{"formula": "GaAs (F-43m) at a substitutional Ti doping level of 6.9×10²⁰ cm⁻³ (Ga-site dopant fraction x = 3.12%)", "case": "ordered doping, neutral -42m-symmetry centers, lattice parameters constrained to undoped r2SCAN values, excluding spin-orbit coupling", "xc": "r2SCAN meta-GGA", "remark": "not checked against measurements; another form is close in energy, and other methods may prefer it", "mean position of the minority-spin Ti d resonance in the conduction band with respect to the valence band top [eV]": 1.91, "E_min − E_VBM of the minority-spin Ti d level in the conduction band [eV]": 1.40, "maximum energy of the minority-spin Ti d level within the conduction band above the VBM [eV]": 2.83, "occupancy f of the Ti-d level in the CB (minority spin) [%]": 0.0, "fraction of the minority-spin Ti d conduction-band state localized on Ti [%]": 53}